Calculations on a 5-layer stack of MoS2 in AbA CaC AbA BcB CaC stacking (sites lettered from the bottom, anions in capitals) with r²SCAN+rVV10 (remark: not checked against measurements) yield a mean electrostatic potential at layer 2's atoms minus layer 1's (from the bottom) of 61.6 mV, an electron transfer upward from layer 1 to layer 2 of -1.81 ×10¹² cm⁻², a mean electrostatic potential at layer 3's atoms minus layer 2's (from the bottom) of -55.2 mV, an electron transfer upward from layer 2 to layer 3 of 1.79 ×10¹² cm⁻², a mean electrostatic potential at layer 4's atoms minus layer 3's (from the bottom) of -56.6 mV and an electron transfer upward from layer 3 to layer 4 of 1.77 ×10¹² cm⁻². Calculations on a 5-layer stack of WSe2 in AbA CaC AbA BaB AcA stacking (sites lettered from the bottom, anions in capitals) with rev-vdW-DF2 with spin-orbit coupling (remark: not checked against measurements) yield a mean electrostatic potential at layer 2's atoms minus layer 1's (from the bottom) of 59.6 mV, a mean electrostatic potential at layer 3's atoms minus layer 2's (from the bottom) of -50.5 mV, a mean electrostatic potential at layer 4's atoms minus layer 3's (from the bottom) of -1.9 mV and a mean electrostatic potential at layer 5's atoms minus layer 4's (from the bottom) of -60.0 mV. With rev-vdW-DF2 with spin-orbit coupling, we obtain for a 4-layer stack of WS2 in AbA BaB AbA BaB stacking (sites lettered from the bottom, anions in capitals) (remark: not checked against measurements) a mean electrostatic potential at layer 2's atoms minus layer 1's (from the bottom) of 8.1 mV, a mean electrostatic potential at layer 3's atoms minus layer 2's (from the bottom) of 0.0 mV and a mean electrostatic potential at layer 4's atoms minus layer 3's (from the bottom) of -8.1 mV.